Computed values

Within r2SCAN meta-GGA, a LaRh4In6(100) slab (I-42m) (10.3 Å film) is found to have an E_vac − EF of 4.10 eV.